First-principles data

iron (Fe) (Fm-3m), (111) slab, 11.8 Å thick | PET-OMat-S (machine-learned potential) | surface formation energy: 2.49 J m-2; vs experiment: Fe (Im-3m): mean surface energy 2 J/m² (rounded value)
K2NiF4-type C2S, (001) slab, 17.4 Å thick | DFT-PBEsol | surface formation energy: 0.84 J m-2
Ti2Ru3Al (P4/mmm), (101) surface, 8.6 Å film | DFT (r2SCAN) | surface formation energy: 3.04 J m-2
Na3BrI2 (Immm), (001) surface, 13.3 Å film | hybrid DFT (HSE06) | surface formation energy: 0.17 J m-2
BaSrTe<sub>2</sub> (R3m), (11-20) slab, 7.0 Å thick | hybrid DFT (HSE06) | surface formation energy: 0.52 J m-2
Be<sub>2</sub>Hf (P6/mmm), (11-20) slab, 3.8 Å thick | hybrid DFT (HSE06) (remark: doubtful: it includes the strain energy of another functional's geometry) | surface formation energy: 2.58 J m-2
KNa<sub>2</sub>P (Fm-3m), (110) slab, 10.1 Å thick | DFT-PBEsol | surface formation energy: 0.38 J m-2
AgZnGaS3 (Cm), (010) surface, 9.5 Å film | DFT (LDA) (remark: doubtful: it includes the strain energy of another functional's geometry) | surface formation energy: 0.53 J m-2
MgC2 (P42/mnm), (100) surface, 3.9 Å film | hybrid DFT (HSE06) | surface formation energy: 1.05 J m-2
Pt<sub>3</sub>Ni<sub>5</sub> (P4/mmm), (110) slab, 3.8 Å thick | DFT-PBEsol | surface formation energy: 2.44 J m-2
Ga<sub>3</sub>BN<sub>2</sub>P<sub>2</sub> (P3m1), (11-20) slab, 6.7 Å thick | hybrid DFT (HSE06) (remark: doubtful: it includes the strain energy of another functional's geometry) | surface formation energy: 0.44 J m-2
Ba<sub>2</sub>Pd<sub>6</sub>CuP (R-3m), (11-20) slab, 10.2 Å thick | HISS (remark: doubtful: it includes the strain energy of another functional's geometry) | surface formation energy: 0.78 J m-2
YNi<sub>6</sub>Ge<sub>6</sub> (P6/mmm), (10-11) slab, 11.5 Å thick | PET-OMat-S (machine-learned potential) | surface formation energy: 1.09 J m-2
Ti<sub>4</sub>MoIr<sub>5</sub> (P4/mmm), (110) slab, 6.1 Å thick | DFT-PBEsol | surface formation energy: 2.72 J m-2
Zn<sub>5</sub>Se<sub>3</sub>Te<sub>2</sub> (R3m), (11-20) slab, 6.2 Å thick | r2SCAN+SOC (remark: doubtful: it includes the strain energy of another functional's geometry) | surface formation energy: 0.36 J m-2
Nb<sub>4</sub>Pt (C2/m), (100) slab, 13.2 Å thick | DFT (r2SCAN) | surface formation energy: 3.23 J m-2
Sc2S3 (Fddd), (010) surface, 10.3 Å film | DFT (LDA) (remark: doubtful: it includes the strain energy of another functional's geometry) | surface formation energy: 0.69 J m-2
Sc2ZrN2 (R-3m), (11-20) surface, 11.2 Å film | DFT-PBEsol | surface formation energy: 2.24 J m-2
Mg<sub>3</sub>Y<sub>3</sub>Au<sub>2</sub>Cu (P-62m), (10-10) slab, 13.0 Å thick | WC (remark: doubtful: it includes the strain energy of another functional's geometry) | surface formation energy: 1.53 J m-2
Ni<sub>2</sub>ZrGe<sub>2</sub> (P4/nmm), (100) slab, 3.8 Å thick | DFT (r2SCAN) | surface formation energy: 1.46 J m-2
Ba<sub>9</sub>In<sub>4</sub> (I4/m), (101) slab, 10.8 Å thick | DFT (r2SCAN) | surface formation energy: 0.34 J m-2
Mo<sub>2</sub>RuTe<sub>4</sub> (P-1), (100) slab, 13.8 Å thick | HSEsol (remark: doubtful: it includes the strain energy of another functional's geometry) | surface formation energy: 0.28 J m-2
BaMgAg<sub>2</sub>In (I-4m2), (100) slab, 4.5 Å thick | GAM (remark: doubtful: it includes the strain energy of another functional's geometry) | surface formation energy: 0.61 J m-2
lanthanum fluoride sulfide (LaSF) (P-6m2), (11-20) slab, 8.2 Å thick | DFT (LDA) (remark: doubtful: it includes the strain energy of another functional's geometry) | surface formation energy: 1.02 J m-2